Formula, Functional, Si-H distance in the transition state (breaking bond) [Å], Magnitude of the transition state's imaginary frequency (rigid slab) [cm-1], Net Bader charge on the adsorbate in the transition state [e], Zero-point correction to the forward barrier [eV]
decomposition of SiHF* into SiF* and H* over the Mo/Si-terminated (110) facet of MoSi₂ in its tetragonal phase, rev-vdW-DF2, 3.10, 428, -0.90, -0.03
reaction cyclo[CH(SiH₂)CHCHCHCH]* → cyclo[CH(SiH)CHCHCHCH]* + H* on Si-terminated Mo₃Si(110), rev-vdW-DF2, 2.29, 441, -0.31, -0.04
"SiHCH₃* ⟶ SiCH₃* + H* at the Si-terminated (011) facet of RhSi (MnP structure type, lattice constants b < a < c)", rev-vdW-DF2, 3.03, 56, 0.24, -0.03
"TiSi₂(131) surface step Si₂H₆(ad) → SiH₃SiH₂(ad) + H(ad) (Strukturbericht C54, Si/Ti-terminated, cell edges a < b < c)", rev-vdW-DF2, 1.88, 392, -0.76, -0.05